orthorhombic Cu4AgNi3 (Pmm2) | EAM (force field) | polycrystalline shear modulus in the Voigt-Reuss-Hill approximation 37.34 GPa | E_Hill 101.3 GPa | ν_VRH 0.356 | longitudinal sound velocity v_l (polycrystalline) 4.297 km s⁻¹ | v_t (polycrystal) 2.033 km s⁻¹ | elastic Debye temperature θ_D 294.5 K